C₆CrHf₂Ta₃ [Cm]
functional: DFT-PBE
density ρ: 12.49 g/cc
average nearest-neighbour interatomic distance: 2.202 Å
lattice parameter a: 13.81 Å
cell length b: 3.193 Å
c-axis length: 6.342 Å
angle between the a and c axes of the conventional cell: 103.3 deg

SSn₂Te [P4/mmm]
functional: DFT-PBE
density ρ: 5.628 g/cc
average nearest-neighbour interatomic distance: 3.081 Å
lattice parameter a: 4.357 Å
c-axis length: 6.172 Å
mean Sn-site bond distance (CN = 6): 3.083 Å

SrPbTi2O6 [P4mm]
functional: DFT-PBE
density ρ: 6.287 g/cc
average nearest-neighbour interatomic distance: 2.028 Å
lattice parameter a: 5.535 Å
c-axis length: 4.195 Å
mean Sr-site bond distance (CN = 4): 2.637 Å

Cu₂InO₄Sc [P-3m1]
functional: DFT-PBEsol
density ρ: 5.546 g/cc
average nearest-neighbour interatomic distance: 1.900 Å
lattice parameter a: 3.256 Å
c-axis length: 11.44 Å
mean In-site bond distance (CN = 6): 2.173 Å

ReS₂Te₂Zr [P-6m2]
functional: PBE+D3(BJ)
density ρ: 7.584 g/cc
average nearest-neighbour interatomic distance: 2.670 Å
lattice parameter a: 3.359 Å
c-axis length: 13.37 Å
mean Zr-site bond distance (CN = 6): 2.933 Å

C₂GeSn₂ [Imm2]
functional: rev-vdW-DF2
density ρ: 6.274 g/cc
average nearest-neighbour interatomic distance: 2.124 Å
lattice parameter a: 2.989 Å
cell length b: 3.020 Å
c-axis length: 39.19 Å
average Sn-site bond length (first coordination sphere): 2.544 Å

PtTi₂ [Immm]
functional: DFT-PBEsol
density ρ: 9.973 g/cc
average nearest-neighbour interatomic distance: 2.716 Å
lattice parameter a: 2.716 Å
cell length b: 4.576 Å
c-axis length: 7.792 Å
mean Ti-site bond distance (CN = 4): 2.727 Å

HfMo₂O₈Sn [P-4m2]
functional: DFT-PBE
density ρ: 8.007 g/cc
average nearest-neighbour interatomic distance: 2.124 Å
lattice parameter a: 3.557 Å
c-axis length: 10.12 Å
mean Mo-site bond distance (CN = 4): 2.108 Å

Se₄TiZr [I-4m2]
functional: DFT-PBEsol
density ρ: 5.350 g/cc
average nearest-neighbour interatomic distance: 2.559 Å
lattice parameter a: 5.184 Å
c-axis length: 10.51 Å
mean Se-site bond distance (CN = 3): 2.590 Å

Cs₂I₆Sn [Fm-3m], -1% equibiaxial strain in (110)
functional: DFT-PBE
density ρ: 4.413 g/cc
average nearest-neighbour interatomic distance: 3.199 Å
shortest I nearest-neighbour distance: 2.906 Å
maximum first-shell I–neighbour separation r_max: 2.910 Å
ε⊥ (normal to the (110) plane): 0.764 %

O₄SiZr [P-4m2]
functional: DFT (LDA)
density ρ: 5.215 g/cc
average nearest-neighbour interatomic distance: 1.875 Å
lattice parameter a: 3.300 Å
c-axis length: 5.360 Å
mean Si-site bond distance (CN = 8): 2.076 Å
experimental value: O4SiZr (zircon, I41/amd): density 4.7 g/cm³ (298 K)

Al₂N₅Sc₃ [I4/mmm]
functional: DFT-PBE
density ρ: 4.114 g/cc
average nearest-neighbour interatomic distance: 2.122 Å
lattice parameter a: 3.100 Å
c-axis length: 21.75 Å
mean Al-site bond distance (CN = 6): 2.169 Å

CO2 [C2221]
functional: DFT-PBEsol
density ρ: 3.080 g/cc
average nearest-neighbour interatomic distance: 1.383 Å
lattice parameter a: 3.896 Å
cell length b: 7.165 Å
c-axis length: 6.799 Å
mean C-site bond distance (CN = 4): 1.392 Å
experimental value: CO2 (dry ice, Pa-3): density 1560 kg/m³

BaAlGa [P-6m2]
functional: DFT-r2SCAN
density ρ: 4.321 g/cc
average nearest-neighbour interatomic distance: 2.940 Å
lattice parameter a: 4.463 Å
c-axis length: 5.213 Å
mean Ga-site bond distance (CN = 3): 2.577 Å

TaBSi2 [P3m1]
functional: DFT-r2SCAN
density ρ: 7.496 g/cc
average nearest-neighbour interatomic distance: 2.279 Å
lattice parameter a: 3.476 Å
c-axis length: 5.249 Å
average Si-site bond length (first coordination sphere): 2.250 Å

CuO₃PbSr [Imm2]
functional: DFT (LDA)
density ρ: 8.017 g/cc
average nearest-neighbour interatomic distance: 2.106 Å
lattice parameter a: 3.462 Å
cell length b: 3.891 Å
c-axis length: 12.50 Å
mean Pb-site bond distance (CN = 7): 2.574 Å